Calculated properties

MACE-MPA-0+D3(BJ) (machine-learned potential) run on In₃GaAs₂Sb₂ (#115) finished: incompressibility = 52 GPa